Calculated properties

Within HISS, an O vacancy with 2 N in place of 2 O beside it near the interface of orthorhombic HfO2(100) on amorphous SiO2 (orthorhombic HfO2 side, distance to interface 1 = 0.7 Å) (remark: one site in one model; a metastable level in HSE06; involves a charge at which two N have bonded as N2 or its anion; the defect moves or rebonds away from this site; includes a wider rearrangement of the stack; the same calculation in HSE06 missed its lab check) is found to have a transition level above valence band of orthorhombic HfO2 (+5/+4) of 1.66 eV, a transition level above valence band of orthorhombic HfO2 (+3/+2) of 4.25 eV and a transition level above valence band of orthorhombic HfO2 (+2/+1) of 5.44 eV.